The reaction Si-H + HCl → Si-Cl + H2 of one molecule with one Si-H bond in amorphous hydrogenated silicon with 10 at.% hydrogen content (simulated as H12Si108) (at one 1.49 Å bond picked for a low transition state, with the attacked Si bonded to H at 1.49, Si at 2.40, Si at 2.44 and Si at 2.47 Å, and the leaving H to 1 Si) was studied in r2SCAN on r2SCAN+rVV10 geometries (remark: barely checked against measurements; a learned potential made the glass; other bonds change too; some cells of the glass have a lower form; probably about 0.2 eV too low, to judge by coupled cluster on molecules; the highest of 2 saddles; a higher saddle may lie on the way), where its transition state energy ETS (referenced to the free gas and pristine glass) equals 0.89 eV.
the gas-phase dissociative ionization e⁻ + SnMe2(NMe2) → SnMe2 + NMe2⁺ (rearranged) + 2 e⁻ was studied in PBE0-D3(BJ)//ωB97X-D3(BJ) (remark: not checked against measurements), where its thermochemical threshold Eth(0 K) equals 7.45 eV.
a t-Hf0.5Zr0.5O2 (112) slab in vacuum (P42/nmc, 8 cation layers) (indexed on a 3.6 × 3.6 × 5.2 Å cell, Hf and Zr in alternate planes, with 1 HCl taken up on each face per 37 Å² cell) was studied in LDA on r2SCAN+rVV10 geometries (remark: not checked against measurements; it may have no barrier to the lower form; sensitive to the arrangement of H; only metastable), where its absolute electrostatic potential energy difference between the vacuum regions on either side of the slab equals 0.14 eV.
an adsorbed Pt4 cluster on the basal plane of monolayer 1T-PtSe2 (lowest form found, unreacted with the surface) was studied in DFT (PBEsol) (remark: the same calculation in r2SCAN+rVV10 missed its lab check; rests on an intact structure that is metastable against reacting with the surface), where its energy gain per atom on clustering of isolated adatoms (positive if clustering is favourable) equals 0.74 eV, its reaction energy for cluster(N) → cluster(N−1) + isolated adatom, all adsorbed equals 1.22 eV, its formation energy per atom with respect to bulk metal equals 2.00 eV and its E_2 + E_2 − EN (adsorbed clusters, N the total number of atoms) equals 1.69 eV.
Within DFT (PBEsol), a Ti–N defect pair (Ti_Mo–N_S) in 2H-molybdenum disulfide in No. 194 (2H polytype, at the measured lattice, charge -1, Cs symmetry, local vibrational mode: the 3rd highest of 5) is found to have a harmonic vibrational wavenumber of 527 1/cm.
Within HISS, Mo on Al's site in wurtzite AlN in P63mc (net spin 1 μB at charge +2 and 2 μB at charge +1) (remark: such values missed their lab check) is found to have an E(q = +2, Req of q = +1) − E(q = +2, Req of q = +2) of 0.85 eV, a dimensionless Huang–Rhys coupling constant S for the defect relaxing in charge state +2 from its charge +1 geometry of 11, a ħω_eff, charge state q = +2, along the +2/+1 configuration coordinate of 67 meV, an E(q = +1, Req of q = +2) − E(q = +1, Req of q = +1) of 0.86 eV, a dimensionless Huang–Rhys coupling constant S for the defect relaxing in charge state +1 from its charge +2 geometry of 12 and a ħω_eff, charge state q = +1, along the +2/+1 configuration coordinate of 64 meV.
Within BEEF-vdW on rev-vdW-DF2 geometries, an ordered monolayer of the carboxylic acid C12H24O3 (R-COOH → RCOO* + ½ H2, R = 11-hydroxyundecyl) on bare Rh(111) substrate (4.6 molecules per nm², 2 per cell) (remark: not checked against measurements) is found to have an average reaction energy per adsorbate (uncoated surface and gas as reference, negative = favourable) of -1.26 eV and a surface work function prior to functionalisation of 5.36 eV.
Within RPBE, Ti diffusion along the coincidence-site-lattice interface between Cu(111) and N-terminated WC-structured TaN(0001) (matched at 4:3 surface cells, rotated by 30°, TaN strained by -0.6% and -0.6%) (remark: the same calculation in r2SCAN missed its lab check; an idealized interface; may depend on the cell's width) is found to have an energy difference between the Ti interstitial or interstitialcy and the most stable state of Ti there of 2.31 eV.